Calculated properties

Li₂Mg₁₂ScAlO₁₆ (space group R-3m, No. 166) by r2SCAN+rVV10 -> formation energy -3.0 eV/atom
Cs₂Cr₃Te₄ (space group C2/c, No. 15) by r2SCAN meta-GGA -> formation energy -0.7 eV/atom
VBO₄ (space group P2₁, No. 4) by r2SCAN meta-GGA -> formation energy -2.5 eV/atom
MgZrTc₄ (space group P6₃mc, No. 186) by r2SCAN meta-GGA -> formation energy -0.2 eV/atom
Sc₆Ti₂O₁₃ (space group Amm2, No. 38) by r2SCAN meta-GGA -> formation energy -3.7 eV/atom
RuSi₂ (space group P4/mmm, No. 123) by r2SCAN meta-GGA -> formation energy -0.4 eV/atom; vs experimental value: RuSi2 (phase not stated): formation enthalpy -16 kcal/mol (298 K)
InSbTe₃ (space group R3m, No. 160) by r2SCAN+rVV10 -> formation energy -0.2 eV/atom
NbWO₄ (space group Cmmm, No. 65) by optB86b-vdW -> formation energy -2.3 eV/atom
BaHfTe3 (space group Pnma) by r2SCAN+rVV10 -> formation energy -1.4 eV/atom
Cs₂Au₃Zn₃ (space group R-3m, No. 166) by r2SCAN meta-GGA -> formation energy -0.3 eV/atom
Ni7GeO12 (space group R3) by r2SCAN+U -> formation energy -1.1 eV/atom
LiVS2 (space group R3m) by r2SCAN meta-GGA -> formation energy -1.3 eV/atom
BaLa2Sc2Ru2As2O5 (space group I4/mmm) by r2SCAN meta-GGA -> formation energy -2.7 eV/atom
L12 CoNi₃ (space group Pm-3m, No. 221) by r2SCAN meta-GGA -> formation energy 0.0 eV/atom
Pb₂YRuO₆ (space group C2/m, No. 12) by r2SCAN meta-GGA -> formation energy -1.9 eV/atom
CsCN3 (space group P-1) by HSEsol -> formation energy -0.2 eV/atom
TaPdPt₂ (space group P2₁/m, No. 11) by r2SCAN meta-GGA -> formation energy -0.7 eV/atom
Ni₂SbAs (space group Pmmn, No. 59) by r2SCAN meta-GGA -> formation energy -0.3 eV/atom
Ge3P5 (space group C2/m) by HSE06 hybrid DFT -> formation energy 0.0 eV/atom
KAgS (space group Pnma, No. 62) by r2SCAN+rVV10 -> formation energy -0.8 eV/atom
NaSi₂As₃ (space group Cc, No. 9) by r2SCAN meta-GGA -> formation energy -0.2 eV/atom
CsAsS (space group C2/m, No. 12) by HSE06+D3 -> formation energy -0.7 eV/atom
CsI₂Cl₅ (space group P2₁/m, No. 11) by r2SCAN+rVV10 -> formation energy -0.9 eV/atom
DyZrPb (space group P4/nmm, No. 129) by r2SCAN meta-GGA -> formation energy -0.6 eV/atom